Calculated properties

orthorhombic Cd2BeTe3 in Cmc21, orthorhombic, temperature: 300, mass of: Cd, mass: 200.6; Boltzmann equation in r2SCAN, with Cd's mass set to 200.6; directionally averaged κL at 300 K from the r2SCAN phonon BTE with one element's mass altered: 3.35 W/(m K); largest eigenvalue of κ_lat (r2SCAN, phonon BTE, T = 300 K, one element's mass altered): 3.52 W/(m K); minimum over directions of the lattice thermal conductivity κl at 300 K from r2SCAN Boltzmann transport with mass substitution on one element: 3.21 W/(m K); r2SCAN-BTE phonon thermal conductivity anisotropy factor (highest/lowest direction) at 300 K after changing the atomic mass of one element: 1.10; κ_lat (avg., isotopically pure, 300 K, r2SCAN-BTE, mass of one element modified): 3.40 W/(m K); mean phonon Γ/ω at 300 K (r2SCAN BTE, atomic mass of one species altered): 1.22 %